1. zinc-blende gallium arsenide in F-43m, pair made of an As vacancy defect and a Ga vacancy defect, charge -1, spin 1/2, about Cs symmetry, nucleus: As with 4 Ga at 2.45 to 2.47 Å, 2.47 Å from the atom with the most spin: PBEsol on HSE06 geometries (remark: this charge is never the stable one) ⁷⁵As nuclear quadrupole coupling constant -18.5 MHz, ∫(ρ↑ − ρ↓) dV over the atom's Voronoi cell 0.050 electrons
2. diamond cubic Si in Fd-3m, As on Si's site next to interstitial C, charge 0, spin 1/2, about Cs symmetry, nucleus: As with 1 C at 1.90 Å and 2 Si at 2.34 Å, part of the defect, 1.9 Å from the atom with the most spin: HSE06 hybrid DFT (remark: sensitive to the k-mesh) ⁷⁵As nuclear quadrupole coupling constant -102 MHz, quadrupolar asymmetry parameter η_Q 0.64, ∫(ρ↑ − ρ↓) dV over the atom's Voronoi cell -0.006 electrons, PAW-sphere s spin population of the atom -0.002 electrons, N_p↑ − N_p↓ in the atom's PAW sphere -0.016 electrons, d-orbital spin population in the atom's PAW sphere 0.009 electrons